DFT results

GeC5 [P3m1, No. 156] ((0001) plane strained biaxially by +1.2%) was studied in DFT (r2SCAN), where its me* equals 0.42 m₀.

Within r²SCAN+D3(BJ), Ga2TeSe [P-6m2, No. 187] is found to have a me* of 0.11 m₀.

Hf2Zr4Ni3Pt3Ge6 [P-4m2, No. 115] was studied in DFT (PBEsol), where its me* equals 0.60 m₀.

layered Li2MnO3 [C2/m, No. 12] (under uniaxial strain of -1.6% in the [010] direction) was studied in DFT-LDA (remark: doubtful), where its me* equals 3.12 m₀.